Simulation summary

Q: What does r²SCAN+D3(BJ) give for Mg4Se2I3Br in Cm?
A: The formation energy is -1.52 eV/atom.

Task: estimate the WC result for O3-type sodium cobalt oxide (-1% axial strain in the [1-100] direction).
Answer: energy relative to the unstrained cell 0.799 meV/atom and uniaxial stress, positive in tension -2.752 GPa